Simulation summary

Q: What does DFT-LDA give for GaAl5N3As3 in P3m1 (on the lattice of GaAl5N3P3)?
A: The average DOS within approximately ±0.4 eV of the Fermi level is 0.103 states/eV per atom.

Q: What does EAM (force field) give for NiCuAg3 in Cm (at 8 GPa) (remark: without LO-TO splitting)?
A: The maximum zone-center phonon frequency (no LO-TO splitting) is 211 1/cm.

Task: estimate the MACE-MPA-0 (machine-learned potential) result for V6Mo3AlZn2 in Immm.
Answer: formation energy -0.03 eV/atom

Q: What does r²SCAN give for Rh2Ni3 in Immm (-1% biaxial strain in the (100) plane) (remark: doubtful: two programs disagree under PBEsol)?
A: The direction-averaged in-plane stress σ_ip (positive for tension) is -4.473 GPa.